an extra Li atom in amorphous TiSi2O6, charge +1, mean over cells / r²SCAN (remark: not checked against measurements; a learned potential made the glass) / barrier for 10 Å migration out of its deepest site 0.79 eV
one extra Ag atom in organosilicate glass (SiCOH) with a 1:1 methyl:Si ratio, charge 0, mean over cells / HSE06 on r2SCAN geometries (remark: not checked against measurements; the glass is a bond-switching model) / barrier for 10 Å migration out of its deepest site 0.52 eV
gold interstitial in amorphous Si3N4, charge +1, mean over cells / DD-PBE0 on r2SCAN geometries (remark: not checked against measurements; a learned potential made the glass; the guest binds to a flaw of the glass in some cells; a lower path may be missing) / barrier for 10 Å migration out of its deepest site 3.82 eV
tungsten interstitial in amorphous TiO2, charge +6, mean over cells / HSE06 on r2SCAN geometries (remark: not checked against measurements; a learned potential made the glass; a saddle is unconfirmed; a lower path may be missing) / barrier for 10 Å migration out of its deepest site 5.06 eV
nickel interstitial in amorphous LaAlO3, charge +2, mean over cells / DD-PBE0 on r2SCAN geometries (remark: not checked against measurements; a learned potential made the glass; a lower path may be missing; an electronic state is unsure) / barrier for 10 Å migration out of its deepest site 2.59 eV
an extra Co atom in amorphous SrTiO3, charge 0, mean over cells / DD-PBE0 on r2SCAN geometries (remark: not checked against measurements; a learned potential made the glass; charge or spin leaves the guest in some cells) / barrier for 10 Å migration out of its deepest site 1.13 eV
germanium interstitial in amorphous Ta2O5, charge +4, mean over cells / r2SCAN+rVV10 on r2SCAN geometries (remark: not checked against measurements; a learned potential made the glass; a lower path may be missing) / barrier for 10 Å migration out of its deepest site 2.81 eV
interstitial Pb atom in amorphous hydrogenated silicon nitride, a-SiN:H, containing 20 at.% H, charge 0, mean over cells / PBEsol on r2SCAN geometries (remark: not checked against measurements; the glass is a bond-switching model; a saddle is unconfirmed; the guest binds to a flaw of the glass in some cells; a lower path may be missing) / barrier for 10 Å migration out of its deepest site 2.97 eV
an extra Mo atom in amorphous Al3O3N, charge 0, mean over cells / r2SCAN+rVV10 on r2SCAN geometries (remark: not checked against measurements; a learned potential made the glass; an electronic state is unsure) / barrier for 10 Å migration out of its deepest site 3.59 eV
an extra Ni atom in amorphous AlN, charge +1, mean over cells / r2SCAN+rVV10 on r2SCAN geometries (remark: not checked against measurements; a learned potential made the glass; a lower path may be missing) / barrier for 10 Å migration out of its deepest site 2.54 eV
gallium interstitial in amorphous SiBCN with 8% hydrogen, charge +1, mean over cells / DD-PBE0 on r2SCAN geometries (remark: not checked against measurements; the glass is a bond-switching model; the guest binds to a flaw of the glass in some cells) / barrier for 10 Å migration out of its deepest site 1.91 eV
tin interstitial in amorphous Si4O5N2, charge 0, mean over cells / DD-PBE0 on r2SCAN geometries (remark: not checked against measurements; a learned potential made the glass; a lower path may be missing) / barrier for 10 Å migration out of its deepest site 3.75 eV